r²SCAN run on N at the Σ3 (111)[1-10] symmetric tilt grain boundary of bcc Ta, optimal segregation site, A = 0.76 nm² per solute atom finished: nearest Ta neighbor distance of the N solute = 2.10 angstrom, V_Voronoi of the N solute = 10.3 Å³